First-principles data

1. Al2Ca2InS8V (P-42m, #111): GGA-PBEsol E_f -1.22 eV/atom
2. Hg2Mg5Se3Te4 (R3m, #160): GGA-PBEsol E_f -0.75 eV/atom
3. Hf4TiSe8Te2 (P3m1): rev-vdW-DF2 E_f -1.18 eV/atom
4. C10H10Cl2N2Pd (C2/m, #12): rVV10 E_f -0.18 eV/atom
5. FeNi3Y4 (I4/mmm, #139): HSE06 E_f -0.08 eV/atom
6. HgMg3S3Te (R3m): LDA (remark: doubtful: it includes the strain energy of another functional's geometry) E_f -1.14 eV/atom
7. CoIrNb2Si2 (P-4m2, #115): RPA@r²SCAN E_f -0.60 eV/atom
8. InMnNi6 (P4/mmm, #123): GGA-PBEsol E_f -0.08 eV/atom
9. S2Se4Ta2Ti (P3m1, #156): vdW-DF3-opt1 E_f -0.99 eV/atom
10. Ag12AuIn3 (Im-3m, #229): r²SCAN E_f -0.05 eV/atom
11. Li2MgSiTe4 (I-42m, #121): vdW-DF-cx E_f -0.59 eV/atom
12. GeRh4Sc2Zn (R-3m, #166): GGA-PBEsol E_f -0.88 eV/atom
13. NbMoW2Ru4Co8 (I4mm): GGA-PBEsol E_f -0.07 eV/atom
14. MgPb3S2Se2 (R-3m, #166): LDA (remark: doubtful: it includes the strain energy of another functional's geometry) E_f -0.71 eV/atom
15. PtTaS2Te2 (P3m1): MACE-MPA-0 (machine-learned potential) (remark: doubtful: it includes the strain energy of another functional's geometry) E_f -0.46 eV/atom
16. Fe15Pt (Pm-3m, #221): r²SCAN E_f -0.07 eV/atom